Calculated properties

PBEsol+DMFT run on FeTaO4 (I-4m2), -3.6% biaxial strain in the (001) plane finished: largest lasting moment of a d shell in the paramagnet = 4.700 μB, largest instantaneous moment of a d shell = 4.728 μB
PBEsol+DMFT run on Ni3O4 (Cmmm) (remark: not the ground state) finished: largest lasting moment of a d shell in the paramagnet = 1.830 μB, largest instantaneous moment of a d shell = 1.881 μB
PBEsol+DMFT run on Ni5Ag (Cmmm) finished: largest lasting moment of a d shell in the paramagnet = 0.421 μB, largest instantaneous moment of a d shell = 1.032 μB, mass enhancement of the quasiparticles = 2.576
PBEsol+DMFT run on ordered Hf0.5Ti0.5Ge (R-3m) finished: largest lasting moment of a d shell in the paramagnet = 0.048 μB, largest instantaneous moment of a d shell = 1.556 μB, mass enhancement of the quasiparticles = 1.065